DFT results

[DFT (PBEsol)] AlN, Mo_{Al}, net charge: +1, number of unpaired electrons: 2: on-site spring constant k_min of molybdenum in the most compliant direction = 14.4 eV/Å², middle eigenvalue of the on-site force-constant matrix of Mo = 30.1 eV/Å², on-site IFC of Mo (stiffest axis) = 30.1 eV/Å²
[HSE06 hybrid DFT] 4H-SiC, Mo_{i}, neutral defect in the 4H polytype (remark: from a small supercell, whose images affect the defect strongly): on-site spring constant k_min of molybdenum in the most compliant direction = 27.4 eV/Å², middle eigenvalue of the on-site force-constant matrix of Mo = 50.6 eV/Å², on-site IFC of Mo (stiffest axis) = 50.6 eV/Å²